Relaxed structures from a DFT study of interstitial O near the interface of Si4O5N2 on Si(001)

They can include metastable forms and reference structures, such as a clean host or a free molecule. Learned potentials proposed many of the starting structures, and made any amorphous part.

A periodic cell (H6N22O55Si154, charge +1, net moment 1 μB), relaxed in HSE06:
237
Lattice="11.5491 0 0 0 11.5491 0 -0.5436 -0.5228 28.8671" pbc="T T T"
O 10.911 7.265 0.156
O 0.388 11.321 0.329
O 3.302 11.29 0.351
Si 10.295 11.395 0.506
Si 9.296 3.816 0.56
O 5.158 6.008 0.613
Si 4.944 11.233 0.622
Si 2.197 3.545 0.653
Si 4.58 7.517 0.668
Si 5.181 3.271 0.816
Si 9.469 7.421 0.986
Si 2.279 7.554 1.027
Si 1.842 11.322 1.128
Si 9.56 1.764 1.815
O 5.557 8.054 1.856
Si 5.471 5.214 2.048
Si 1.799 5.498 2.046
Si 9.548 9.547 1.964
Si 5.484 1.442 2.132
Si 1.841 1.805 2.233
Si 9.38 5.492 2.222
Si 5.534 9.64 2.303
Si 1.814 9.385 2.389
Si 7.585 1.689 3.257
Si 11.356 1.822 3.397
Si 11.401 5.525 3.427
Si 7.397 5.57 3.419
Si 7.619 9.624 3.397
Si 3.65 5.526 3.516
Si 11.332 9.425 3.512
Si 3.698 1.691 3.625
Si 3.681 9.536 3.746
Si 7.501 3.612 4.729
Si 7.502 7.578 4.704
Si 11.383 3.657 4.841
Si 11.359 7.467 4.813
Si 11.363 11.414 4.778
Si 7.585 11.455 4.82
Si 3.698 3.648 4.918
Si 3.699 7.479 4.882
Si 3.641 11.415 5.058
Si 9.43 3.644 6.137
Si 9.409 7.502 6.132
Si 1.737 3.639 6.222
Si 5.647 3.625 6.204
Si 1.735 7.506 6.189
Si 5.645 7.523 6.181
Si 1.659 11.405 6.249
Si 5.66 11.395 6.218
Si 9.481 11.41 6.186
Si 5.648 5.579 7.527
Si 9.457 5.569 7.493
Si 1.712 9.45 7.538
Si 5.619 9.45 7.546
Si 9.448 9.45 7.506
Si 1.719 1.746 7.608
Si 5.626 1.73 7.595
Si 9.461 1.754 7.564
Si 1.733 5.581 7.556
Si 3.673 1.709 8.912
Si 7.545 1.7 8.933
Si 7.573 5.533 8.867
Si 3.686 5.569 8.873
Si 11.357 5.618 8.924
Si 3.654 9.472 8.867
Si 7.538 9.45 8.9
Si 11.355 9.47 8.904
Si 11.363 1.759 8.957
Si 3.678 3.632 10.245
Si 3.62 7.532 10.184
Si 7.589 7.471 10.158
Si -0.173 -0.176 10.312
Si 7.535 3.626 10.251
Si -0.171 3.682 10.286
Si -0.178 7.579 10.281
Si 7.526 11.346 10.33
Si 3.66 11.353 10.297
Si 5.607 7.323 11.376
Si 5.605 3.575 11.594
Si 9.439 3.639 11.608
Si 1.771 3.652 11.63
Si 9.439 7.604 11.624
Si 1.76 -0.173 11.693
Si 9.458 -0.158 11.685
Si 5.566 -0.129 11.677
Si 1.755 7.557 11.654
O 5.859 8.397 12.57
Si 5.521 5.53 12.793
Si 9.471 5.612 12.831
Si 5.569 1.748 13.039
Si 1.749 5.585 12.951
Si 1.745 1.759 13.059
Si 9.447 1.764 13.051
Si 1.817 9.47 13.088
Si 9.426 9.508 13.088
Si 5.636 9.797 13.355
Si 7.486 5.812 14.001
Si -0.221 5.448 14.243
Si 3.697 5.691 14.28
Si -0.185 1.72 14.444
Si 3.666 1.844 14.444
Si 7.494 1.761 14.396
Si -0.153 9.426 14.391
Si 3.668 9.548 14.618
Si 7.615 9.759 14.646
Si 7.335 3.909 15.274
Si -0.126 7.373 15.524
Si 7.516 7.589 15.557
Si 3.613 3.847 15.739
Si -0.196 -0.227 15.808
Si -0.265 3.633 15.831
Si 3.692 -0.019 15.881
Si 3.746 7.493 15.855
Si 7.654 0.088 16.137
Si 9.063 3.89 16.753
Si 5.629 4.481 16.792
Si 9.47 7.101 16.758
Si 5.792 6.831 16.941
Si 1.694 6.893 16.919
H 1.608 1.753 17.035
Si 1.7 0.258 17.055
Si 1.705 4.391 17.068
Si 5.57 0.02 17.342
N 9.291 5.456 17.409
Si 9.69 0.013 17.506
O 8.292 2.798 17.78
O 1.403 7.865 18.215
O 5.363 10.166 18.222
O 6.04 3.994 18.337
N 5.636 1.4 18.448
N 9.741 7.672 18.389
O 1.984 3.731 18.55
O 6.3 7.016 18.491
O 9.471 10.275 18.464
O 10.264 1.158 18.554
Si 6.895 2.642 18.619
Si 9.695 6.05 18.942
Si 1.842 -0.011 19.381
Si 9.378 8.971 19.413
O 11.13 5.5 19.453
N 3.557 -0.061 19.619
O 3.423 8.708 19.56
Si 4.427 9.984 19.563
Si 1.818 8.405 19.677
Si 4.532 1.364 19.81
Si 7.14 7.101 19.881
N 1.051 1.524 19.978
Si 1.923 3.076 20.039
N 7.797 8.704 20.018
N 1.193 10.019 20.046
Si 10.879 1.347 20.064
O 7.401 2.346 20.116
N 8.486 5.963 20.121
N 3.479 2.562 20.59
O 1.358 7.14 20.669
O 10.38 9.046 20.738
O 7.551 -0.272 20.839
Si 0.443 5.746 20.81
O 5.409 9.743 20.82
O 10.622 0.009 20.919
O 10.146 2.511 20.922
H 6.136 6.868 20.921
O 1.321 4.34 20.962
Si 7.01 9.773 21.084
Si 7.039 1.218 21.247
Si -0.094 10.204 21.175
N 5.36 1.195 21.353
Si 9.014 5.674 21.726
N 10.748 5.905 22.024
H 2.893 0.55 22.091
Si 3.873 1.639 22.087
O 8.636 4.184 22.217
Si 9.245 2.695 22.279
O 7.977 1.694 22.469
O 8.087 6.71 22.555
O 7.301 9.28 22.612
O 0.546 10.358 22.666
Si 7.214 7.825 23.317
O 5.629 7.434 23.369
O 10.152 2.455 23.584
O 3.949 2.052 23.662
H 1.267 4.756 23.712
Si 10.953 6.171 23.716
O 10.795 7.748 24.088
Si 1.003 10.884 24.156
H 7.07 4.379 24.333
N 0.846 5.457 24.306
O 3.223 8.081 24.347
O 2.503 -0.058 24.365
O 9.636 5.544 24.445
O 0.035 0.54 24.608
Si 4.703 7.506 24.691
Si 3.576 1.036 24.916
Si 10.478 1.656 24.943
N 7.817 7.748 24.921
N 0.879 9.483 25.13
N 7.108 4.948 25.166
Si 8.376 6.09 25.304
O 4.899 0.252 25.428
O 4.605 6.021 25.373
Si 10.908 8.753 25.358
Si 2.19 8.489 25.548
O 9.782 9.901 25.46
O 9.207 0.909 25.616
N 5.368 8.609 25.834
O 11.01 2.755 25.99
Si 1.339 5.537 25.956
Si 7.049 8.824 26.042
N 7.264 10.545 26.039
O 3.035 1.944 26.14
Si 5.736 5.14 26.163
O 1.8 7.063 26.216
Si 8.893 11.007 26.254
O 2.468 4.462 26.392
Si 5.917 -0.095 26.655
O 10.892 7.907 26.732
O 2.948 9.352 26.672
N 5.094 3.671 26.797
N 8.869 6.158 26.929
Si 3.4 3.285 27.005
N -0.005 5.24 27
Si 4.444 9.084 27.182
O 6.464 1.285 27.306
Si -0.405 3.603 27.345
O 6.296 6.017 27.422
Si 10.457 6.501 27.416
O 7.445 8.37 27.557
Si 6.066 2.741 27.922
Si 7.627 6.785 27.933
N 5.088 10.524 27.889
O 9.22 11.002 27.85
O 0.701 2.834 28.225
O 9.87 3.577 28.307
O 4.372 7.888 28.251
O 7.415 3.412 28.502
H 1.213 7.259 28.539
N 3.182 2.983 28.727

A periodic cell (H12N44O109Si308), relaxed in HSE06:
473
Lattice="11.5491 11.5491 0 -11.5491 11.5491 0 -0.5436 -0.5228 28.8671" pbc="T T T"
O -0.635 7.276 0.161
O -0.635 18.824 0.159
O -11.161 11.339 0.326
O -8.249 11.307 0.345
O 0.393 11.339 0.325
O 3.305 11.301 0.345
Si -1.248 11.407 0.519
Si 10.296 11.407 0.521
Si -2.249 3.824 0.574
O 5.154 6.021 0.613
Si -6.608 11.239 0.632
Si 4.945 11.239 0.636
Si -2.248 15.371 0.571
O 5.155 17.571 0.615
Si 2.197 3.556 0.665
Si -6.973 7.529 0.677
Si 4.575 7.528 0.677
Si 2.196 15.107 0.664
Si -6.367 14.831 0.83
Si 5.182 14.834 0.833
Si -2.075 7.436 0.999
Si 2.276 7.571 1.04
Si -2.075 18.984 0.998
Si 2.277 19.121 1.039
Si -9.707 11.339 1.135
Si 1.847 11.336 1.134
Si -1.982 13.324 1.824
Si 9.561 13.325 1.825
O -5.991 8.065 1.859
O 5.556 8.064 1.861
Si 1.797 5.511 2.045
Si -1.992 9.563 1.972
Si 9.554 9.562 1.972
Si 1.797 17.062 2.045
Si -6.066 12.998 2.133
Si 5.482 13.002 2.138
Si -6.081 16.776 2.052
Si 5.469 16.778 2.055
Si -2.168 5.506 2.228
Si -9.709 13.366 2.237
Si 1.849 13.364 2.234
Si -2.167 17.052 2.225
Si -6.015 9.655 2.301
Si 5.536 9.654 2.303
Si 1.818 9.409 2.393
Si 1.816 20.959 2.392
Si -3.966 13.251 3.261
Si 7.581 13.258 3.269
Si -0.195 1.843 3.414
Si -0.148 5.544 3.437
Si -4.154 5.589 3.427
Si -3.93 9.636 3.397
Si 7.619 9.637 3.399
Si -0.182 13.388 3.408
Si -4.153 17.136 3.422
Si -0.148 17.093 3.435
Si 3.649 5.547 3.521
Si -0.208 9.437 3.524
Si 3.65 17.098 3.523
Si -0.211 20.987 3.522
Si -7.851 13.254 3.632
Si 3.7 13.262 3.639
Si -7.861 9.552 3.749
Si 3.689 9.554 3.751
Si -4.048 7.595 4.712
Si 7.501 7.593 4.708
Si -4.047 15.175 4.729
Si 7.498 15.184 4.744
Si -0.19 7.482 4.822
Si -0.18 11.432 4.784
Si 11.361 11.433 4.784
Si -3.965 11.469 4.821
Si 7.582 11.472 4.823
Si -0.155 15.226 4.85
Si -0.194 19.032 4.819
Si -0.179 3.682 4.859
Si 3.698 7.501 4.883
Si -7.853 15.213 4.914
Si 3.703 15.222 4.927
Si 3.698 19.051 4.885
Si -7.909 11.434 5.058
Si 3.642 11.438 5.059
Si -2.139 7.516 6.141
Si -2.117 15.208 6.136
Si -2.142 19.065 6.139
Si -2.136 3.684 6.171
Si 1.738 3.654 6.224
Si -5.907 7.541 6.189
Si 1.739 7.521 6.195
Si 5.643 7.539 6.186
Si -5.89 11.408 6.22
Si -2.066 11.422 6.188
Si 5.658 11.415 6.225
Si 9.477 11.431 6.193
Si -5.905 15.192 6.203
Si 1.749 15.219 6.243
Si 5.647 15.207 6.224
Si 1.734 19.068 6.192
Si -9.887 11.416 6.252
Si 1.668 11.424 6.257
Si -2.126 5.616 7.546
Si -2.099 9.462 7.51
Si 1.715 9.469 7.541
Si 5.619 9.468 7.55
Si 9.44 9.47 7.513
Si -5.899 17.144 7.53
Si -2.096 17.13 7.496
Si 1.704 21.009 7.538
Si 1.715 1.759 7.608
Si 1.734 5.594 7.558
Si -5.93 9.467 7.554
Si -5.923 13.295 7.591
Si -2.086 13.317 7.564
Si 1.727 13.318 7.619
Si 5.627 13.301 7.601
Si 9.45 13.326 7.577
Si 1.747 17.166 7.584
Si 5.651 17.163 7.557
Si -4.012 5.617 8.95
Si -0.189 5.625 8.928
Si 3.686 5.579 8.875
Si -7.902 9.481 8.867
Si -4.005 9.47 8.906
Si -0.187 9.48 8.905
Si 3.657 9.49 8.874
Si 7.533 9.471 8.91
Si -7.877 13.272 8.908
Si -4.004 13.271 8.929
Si 3.682 13.289 8.929
Si -3.978 17.093 8.87
Si -0.195 17.174 8.927
Si 3.7 17.171 8.917
Si -0.197 21.028 8.906
Si -0.189 1.77 8.96
Si -0.183 13.32 8.959
Si 7.534 13.287 8.952
Si 3.623 7.543 10.187
Si -7.869 15.189 10.246
Si -3.964 19.033 10.161
Si -0.179 -0.168 10.315
Si -4.024 3.671 10.277
Si -0.173 3.689 10.293
Si -7.892 7.587 10.253
Si -4.015 7.569 10.28
Si -0.165 7.586 10.277
Si -7.892 11.361 10.282
Si -4.02 11.364 10.318
Si -0.172 11.383 10.314
Si 3.665 11.375 10.304
Si 7.519 11.374 10.34
Si -4.014 15.187 10.255
Si -0.172 15.24 10.292
Si 3.687 15.219 10.264
Si -0.19 19.135 10.279
Si 5.606 7.33 11.376
Si -2.109 3.647 11.616
Si 1.773 3.651 11.63
Si -2.082 7.608 11.626
Si -5.967 7.659 11.603
Si -5.945 15.098 11.593
Si -2.11 15.188 11.61
Si 1.771 15.211 11.635
Si 5.602 15.267 11.629
Si 1.741 19.109 11.648
Si -2.115 19.153 11.626
Si 1.76 7.559 11.657
Si -5.982 11.342 11.655
Si -9.788 11.374 11.684
Si -2.091 11.39 11.682
Si 1.763 11.384 11.693
Si 9.455 11.398 11.691
Si 5.564 11.481 11.691
O 5.856 8.433 12.547
Si -2.065 5.618 12.838
Si -6.011 5.712 12.846
Si -6.021 17.069 12.787
Si -2.077 17.16 12.832
Si 1.756 5.582 12.954
Si -5.981 13.236 13.017
Si 5.567 13.382 13.041
Si 1.751 17.142 12.959
Si -2.102 1.77 13.058
Si -9.753 9.46 13.076
Si -5.933 9.502 13.113
Si -2.097 9.495 13.075
Si 1.82 9.474 13.086
Si 9.419 9.508 13.088
Si -9.802 13.301 13.056
Si -2.104 13.31 13.051
Si 1.745 13.314 13.062
Si 5.634 9.822 13.353
Si -4.03 5.794 14.032
Si -4.06 17.345 13.996
Si -0.21 5.444 14.244
Si -0.22 16.997 14.24
Si 3.705 5.675 14.273
Si 3.692 17.24 14.302
Si -0.181 1.715 14.44
Si -0.143 9.423 14.394
Si -4.066 13.286 14.377
Si -0.186 13.267 14.439
Si 7.492 13.308 14.396
Si -7.875 13.363 14.428
Si 3.666 13.397 14.445
Si -0.162 20.973 14.39
Si -7.842 9.464 14.522
Si -3.991 9.635 14.512
Si 3.672 9.541 14.616
Si 7.61 9.747 14.646
Si -4.216 3.892 15.291
Si -4.221 15.436 15.264
Si -0.115 7.369 15.526
Si -0.133 18.919 15.524
Si -4.011 7.558 15.582
Si 7.513 7.573 15.554
Si 3.611 3.824 15.728
Si 3.6 15.388 15.749
Si -0.267 3.623 15.83
Si -11.745 11.319 15.806
Si -0.188 11.321 15.806
Si -7.824 11.456 15.812
Si -0.271 15.178 15.828
Si -7.815 7.482 15.868
Si 3.754 7.48 15.85
Si 3.701 11.526 15.876
Si -3.931 11.552 16.055
Si 7.651 11.627 16.134
Si -2.49 15.425 16.737
Si -2.482 3.882 16.755
Si -2.056 7.095 16.77
Si -5.926 16.009 16.78
Si 5.618 16.017 16.795
Si -2.084 18.638 16.753
Si -5.763 6.816 16.941
Si 5.792 6.81 16.936
Si 1.705 6.88 16.912
Si 1.683 18.439 16.92
Si -9.811 11.746 17.017
Si 1.709 11.803 17.047
H -9.832 13.246 17.001
H 1.621 13.297 17.044
Si 1.705 4.377 17.053
Si 1.692 15.939 17.066
Si -5.979 11.523 17.307
Si 5.573 11.562 17.34
N -2.247 5.447 17.415
N -2.269 16.99 17.409
Si -1.874 11.524 17.474
Si 9.688 11.552 17.496
O -3.256 2.794 17.79
O -3.259 14.314 17.752
O 1.413 7.845 18.217
O -6.192 10.13 18.206
O 5.362 10.16 18.225
O 1.382 19.403 18.223
O -5.512 15.509 18.323
O 6.034 15.535 18.344
N -1.783 7.654 18.406
N -5.909 12.908 18.419
N -1.814 19.207 18.389
O -1.29 1.148 18.549
O 1.986 3.719 18.539
O -5.25 6.995 18.495
O 6.298 7 18.49
O -2.087 10.248 18.452
O 9.474 10.265 18.461
O -1.306 12.672 18.536
N 5.636 12.941 18.453
Si -4.655 14.156 18.588
Si 6.894 14.186 18.621
O 1.974 15.279 18.552
Si -1.845 6.032 18.949
Si -1.862 17.585 18.939
Si -2.165 8.955 19.416
Si -9.704 11.517 19.355
Si 1.84 11.526 19.37
Si -2.17 20.511 19.409
O -0.416 5.472 19.463
Si -7.123 9.96 19.549
O -0.429 17.037 19.457
O -8.132 8.686 19.56
O 3.424 8.699 19.568
Si 4.426 9.977 19.564
N -7.99 11.464 19.606
N 3.554 11.479 19.623
Si 1.82 8.391 19.676
Si 1.811 19.94 19.678
Si -7.012 12.887 19.786
Si 4.529 12.906 19.81
Si -4.406 7.08 19.88
Si -4.411 18.643 19.877
N 1.054 1.506 19.954
Si 1.928 3.059 20.023
N -3.748 8.683 20.017
N 7.795 8.698 20.015
N -10.357 10.007 20.043
N 1.19 10.006 20.041
Si -0.684 12.88 20.04
N 1.04 13.062 19.963
Si 1.912 14.615 20.035
Si -0.668 1.337 20.053
N -3.059 5.946 20.125
O -4.147 13.867 20.088
O 7.398 13.893 20.121
N -3.068 17.505 20.124
N -8.064 14.089 20.568
N 3.469 14.101 20.589
O 1.361 7.125 20.671
O -1.171 9.041 20.747
O 1.354 18.676 20.674
O -1.17 20.589 20.737
Si 0.45 5.727 20.815
O -6.139 9.723 20.807
O 5.408 9.737 20.822
O -3.993 11.257 20.829
O 7.547 11.272 20.838
Si 0.435 17.284 20.813
O -1.395 2.5 20.922
H -5.407 6.85 20.924
H 6.135 6.868 20.921
O -0.931 11.549 20.911
O 10.622 11.552 20.914
O -1.41 14.045 20.905
O 1.331 4.32 20.96
O 1.31 15.875 20.966
Si -4.538 9.754 21.076
Si 7.01 9.766 21.081
Si -0.093 10.199 21.174
Si -4.507 12.748 21.226
Si 7.036 12.762 21.247
Si -0.093 21.748 21.172
N -6.185 12.723 21.332
N 5.357 12.743 21.355
Si -2.53 5.665 21.731
Si -2.54 17.218 21.728
N -0.795 5.895 22.03
N -0.806 17.45 22.028
H -8.65 12.081 22.078
H 2.892 12.09 22.095
Si -7.67 13.169 22.067
Si 3.867 13.183 22.087
O -2.907 4.173 22.221
O -2.912 15.722 22.211
Si -2.298 2.684 22.279
Si -2.304 14.233 22.267
O -3.573 13.232 22.45
O 7.982 13.233 22.468
O -3.46 6.702 22.558
O -4.25 9.27 22.606
O 7.305 9.275 22.609
O -3.469 18.25 22.559
O -11.002 10.361 22.664
O 0.55 10.365 22.664
Si -4.332 7.818 23.32
Si 7.214 7.822 23.321
O -5.917 7.429 23.373
O 5.628 7.437 23.374
O -1.393 2.448 23.585
O -7.592 13.591 23.641
O -1.4 13.994 23.576
H 1.25 4.739 23.73
Si -0.593 6.173 23.722
O 3.945 13.602 23.66
H 1.251 16.296 23.72
Si -0.599 17.723 23.72
O -0.752 7.752 24.087
O -0.757 19.302 24.089
Si -10.543 10.887 24.155
Si 1.005 10.889 24.157
H -4.476 4.381 24.343
N 0.849 5.46 24.312
O -8.322 8.083 24.346
O 3.225 8.086 24.349
H -4.478 15.931 24.343
N 0.844 17.009 24.308
O -1.912 5.548 24.449
O -9.044 11.497 24.361
O 2.504 11.497 24.37
O -1.917 17.096 24.447
O 0.039 0.542 24.611
O 0.037 12.094 24.608
Si -6.842 7.508 24.698
Si 4.705 7.512 24.7
N -3.729 7.752 24.923
Si -7.966 12.591 24.91
Si 3.579 12.591 24.923
Si -1.071 13.209 24.945
N -3.732 19.302 24.923
Si -1.067 1.658 24.952
N 0.88 9.486 25.128
N 0.882 21.033 25.126
N -4.439 4.954 25.173
N -4.441 16.503 25.173
Si -3.17 6.094 25.314
Si -3.173 17.645 25.313
O -6.94 6.025 25.38
O 4.608 6.027 25.38
Si -0.641 8.756 25.36
O -6.646 11.807 25.425
O 4.903 11.809 25.429
Si -0.64 20.306 25.36
Si -9.355 8.492 25.547
O -1.765 9.906 25.464
O 9.785 9.906 25.468
Si 2.192 8.495 25.551
O -2.34 12.46 25.616
O 9.212 12.46 25.621
N -6.179 8.614 25.836
N 5.369 8.617 25.839
O -0.537 2.762 25.993
Si 1.341 5.542 25.964
Si -4.498 8.83 26.044
Si 7.049 8.832 26.046
N -4.284 10.551 26.041
N 7.265 10.552 26.041
O -0.54 14.313 25.986
Si 1.339 17.089 25.96
O -8.506 13.508 26.127
O 3.039 13.503 26.144
Si -5.81 5.144 26.174
O 1.801 7.069 26.215
Si -5.812 16.694 26.175
O 1.803 18.615 26.212
Si -2.654 11.011 26.265
Si 8.895 11.011 26.267
O 2.472 4.467 26.393
O 2.47 16.014 26.388
O -0.653 7.909 26.73
O -8.597 9.358 26.667
O 2.951 9.361 26.67
Si -5.633 11.46 26.661
Si 5.917 11.462 26.664
O -0.651 19.458 26.731
N -6.452 15.227 26.804
N 5.097 15.226 26.805
N -2.677 6.165 26.936
N -2.677 17.716 26.935
N -0.004 5.244 27.005
Si -8.147 14.84 27.015
Si 3.402 14.842 27.018
N -0.004 16.793 27.001
Si -7.104 9.09 27.188
Si 4.445 9.093 27.191
O -5.088 12.842 27.307
O 6.462 12.843 27.31
Si -0.402 3.607 27.355
O -5.247 6.027 27.426
Si -1.088 6.506 27.424
Si -0.402 15.155 27.35
O -5.247 17.577 27.426
Si -1.088 18.055 27.423
O -4.099 8.377 27.557
O 7.45 8.377 27.558
Si -3.916 6.794 27.945
N -6.462 10.53 27.89
N 5.09 10.531 27.893
O -2.328 11.009 27.857
O 9.216 11.008 27.86
Si -5.482 14.297 27.937
Si 6.066 14.298 27.939
Si -3.916 18.344 27.945
O 0.708 2.839 28.227
O -7.179 7.889 28.248
O 0.709 14.389 28.223
O -1.677 3.582 28.313
O 4.369 7.891 28.25
O -1.677 15.13 28.308
O -4.128 3.419 28.506
H 1.217 7.276 28.549
O -4.127 14.965 28.504
H 1.219 18.824 28.546
N -8.366 14.538 28.73
N 3.184 14.545 28.733
